First-principles data

Compound & Symmetry & Method & Bare plasma frequency ω$_{pl}$ [eV] & rms Fermi velocity ⟨v_F²⟩^(1/2) [×10⁵ m/s] & Electrical resistivity times electron MFP [×10⁻¹⁶ Ω m²] & Plasma frequency along the direction where it is lowest [eV] & Largest principal value of ω$_p$ [eV] & Figure of merit ρλ along the optimal transport axis [×10⁻¹⁶ Ω m²] \\
\hline
MgTaZn$_2$ & P4/mmm & r2SCAN & 4.53 & 6.95 & 17.3 & 3.52 & 4.96 & 14.5 \\
CuSeF & P2/m & r2SCAN & 2.17 & 2.62 & 30.9 & 1.75 & 2.38 & 25.3 \\
Ta$_4$W$_2$Ga$_3$C$_3$ & C2/c & r2SCAN & 4.06 & 4.90 & 15.6 & 2.51 & 4.73 & 11.8 \\
MnPd$_4$In$_3$ & P4/mmm & r2SCAN & 6.99 & 9.35 & 9.55 & 6.84 & 7.07 & 9.30 \\
CaNi$_4$Si$_4$ & I4/m & r2SCAN & 2.78 & 5.26 & 35.5 & 2.55 & 3.19 & 28.3 \\
La$_2$GaAl$_2$Si & P$\bar{6}$m2 & r2SCAN & 3.69 & 5.53 & 20.8 & 3.13 & 3.94 & 18.6 \\
Cs$_3$Au$_2$ & Pnma & r2SCAN & 1.87 & 2.73 & 40.8 & 1.34 & 2.59 & 21.2 \\
Rh3CuB2 & C2/m & r2SCAN & 4.40 & 4.29 & 11.5 & 3.06 & 5.70 & 6.69 \\
Ba3Pb2PaO9 & P-3m1 & r2SCAN & 1.75 & 3.84 & 64.7 & 0.70 & 2.09 & 46.4 \\
ZrPd6Ag & P4/mmm & r2SCAN & 4.38 & 4.27 & 13.2 & 3.89 & 4.61 & 12.4 \\
NbZnGa & P4/nmm & r2SCAN & 2.72 & 5.00 & 36.4 & 2.59 & 2.96 & 31.7 \\
Pd3Cu & I4/mmm & r2SCAN & 4.83 & 3.53 & 9.93 & 4.24 & 5.11 & 9.12 \\
Sr$_3$PdGa$_3$Ge$_2$ & P$\bar{6}$2m & r2SCAN & 3.47 & 4.99 & 22.7 & 3.13 & 3.62 & 21.1 \\
MoFeRh6 & P4/mmm & r2SCAN & 4.84 & 4.37 & 10.0 & 3.88 & 5.25 & 8.34 \\
CaLaNi$_2$In$_4$ & Amm2 & r2SCAN & 3.43 & 4.40 & 20.0 & 3.38 & 3.52 & 19.8 \\
Y$_8$SiSe$_3$S$_3$ & R$\bar{3}$m & r2SCAN & 2.58 & 4.07 & 32.7 & 2.13 & 2.78 & 28.4 \\
Cu$_3$Se$_2$ & R3m & r2SCAN & 3.83 & 4.25 & 15.2 & 3.65 & 3.91 & 14.4 \\
TaSb$_3$S$_8$ & R$\bar{3}$m & r²SCAN+rVV10 & 2.90 & 4.67 & 28.9 & 0.75 & 3.51 & 19.8 \\
Ni$_3$PdPt & C2/m & r2SCAN & 5.00 & 3.66 & 9.69 & 4.23 & 5.99 & 6.65 \\
AgZn7Al12 & R-3 & r2SCAN & 6.95 & 9.01 & 9.83 & 6.37 & 7.23 & 9.32 \\
Hf$_2$Ti$_4$Sn$_3$C$_3$ & C2/c & r2SCAN & 3.78 & 4.68 & 17.2 & 2.92 & 4.14 & 14.1 \\
Na2Li3IrO6 & C2/m & r2SCAN & 1.12 & 1.23 & 51.1 & 0.84 & 1.38 & 37.0 \\
Sc$_6$Pd$_5$Ga & Cmmm & r2SCAN & 4.83 & 5.05 & 11.3 & 4.51 & 5.09 & 9.97 \\
BaRu$_2$Sb$_2$ & I4/mmm & r²SCAN+rVV10 & 3.06 & 5.14 & 28.3 & 2.73 & 3.63 & 23.7 \\
Mg5Ga & P-6m2 & r2SCAN & 6.66 & 10.2 & 12.1 & 6.54 & 6.91 & 11.1 \\
zirconium monotelluride & P$\bar{6}$m2 & r2SCAN & 1.02 & 2.76 & 156 & 0.93 & 1.18 & 129 \\
SrPd$_6$Si$_6$ & Ibam & r2SCAN & 2.95 & 4.34 & 26.4 & 2.69 & 3.30 & 23.0 \\
Y$_3$Pt$_3$Zn & Cmcm & r2SCAN & 3.41 & 3.95 & 18.8 & 2.16 & 4.66 & 11.5 \\
ZnGa3Al3 & P63/m & r2SCAN & 10.18 & 13.2 & 6.58 & 10.13 & 10.26 & 6.42 \\
SrIrAl$_2$ & Cmcm & r2SCAN & 4.15 & 5.99 & 18.6 & 1.89 & 5.03 & 13.1 \\
Ni3RuSi4 & Pm & r2SCAN & 3.56 & 5.46 & 22.2 & 2.14 & 4.72 & 12.3 \\
MnPt$_5$ & Cmmm & r2SCAN & 5.37 & 4.56 & 9.36 & 4.56 & 5.96 & 8.06 \\